First-principles data

Within SCAN, CrRuO3 [R3c, rhombohedral] (remark: not the ground state) is found to have a largest spin moment on one atom of 2.474 μB. Within HSE, an isolated sheet of SnTaVS<sub>6</sub> is found to have a largest spin moment on one atom of 1.672 μB. Within HSE, Ca<sub>2</sub>ZrVO<sub>6</sub> [P4/mmm] (remark: doubtful) is found to have a largest spin moment on one atom of 0.765 μB. ilmenite-type manganese metastannate [R-3] was studied in r²SCAN, where its largest spin moment on one atom equals 4.530 μB. FeV<sub>3</sub>O<sub>7</sub> [R-3] was studied in PBE+U, where its largest spin moment on one atom equals 4.210 μB. FeHfNb<sub>2</sub>O<sub>8</sub> [P2] was studied in r²SCAN, where its largest spin moment on one atom equals 3.650 μB. Within r²SCAN, PbVO3 [P4mm] is found to have a largest spin moment on one atom of 1.007 μB. Rb4MnCu3F12 [Amm2] was studied in PBE+U, where its largest spin moment on one atom equals 4.550 μB. Within GGA-PBE, Li<sub>2</sub>MnV<sub>3</sub>O<sub>8</sub> [P6<sub>3</sub>mc] is found to have a largest spin moment on one atom of 3.646 μB. LaYNi10 [Pmmm] was studied in GGA-PBE, where its largest spin moment on one atom equals 0.380 μB. Within PBE+U, Fe2ReOsO8 [P21/m] is found to have a largest spin moment on one atom of 4.240 μB. Within PBE+U, LiVMo<sub>2</sub>O<sub>8</sub> [C2/c] is found to have a largest spin moment on one atom of 1.850 μB.